{"formula": "Mg3Ga", "sg": "P-6m2", "xc": "PBEsol", "remark": "doubtful", "density of states within about 0.4 eV of the Fermi level [states/eV per atom]": 0.416}
{"formula": "WNb3S8", "sg": "Cm, no. 8", "case": "point defect Ta_Nb (site 3 of 3), 1 of 12 replaced", "xc": "r²SCAN+rVV10", "remark": "doubtful: the cells may differ in a second way, such as a distortion that only some of them made, so their differences needn't come from the stated change", "density of states within about 0.4 eV of the Fermi level [states/eV per atom]": 0.491}
{"formula": "ordered Hf0.5Zr0.5TiAs", "sg": "I4mm, no. 107", "case": "neutral point defect Ti_Zr, 30-atom simulation cell", "xc": "r²SCAN", "density of states within about 0.4 eV of the Fermi level [states/eV per atom]": 0.547}
{"formula": "Ag3Zr3S8", "sg": "R-3m, no. 166", "case": "point defect In_Ag (6-fold site), 1 of 6 replaced", "xc": "TM", "density of states within about 0.4 eV of the Fermi level [states/eV per atom]": 0.070}